r²SCAN gives molybdenum aluminum phosphide (MoAlP) in I4mm a net moment of 0.0 μB per atom.